Compound; System; Theory; Remark; E_seg relative to a substitutional site in bulk Mo (negative if bound) [eV]
S at the Σ13 (510) symmetric tilt grain boundary about [001] in bcc Mo; Mo-site substitution at the loosest site, GB area per solute 0.76 nm²; r²SCAN; this method missed its lab check; -0.47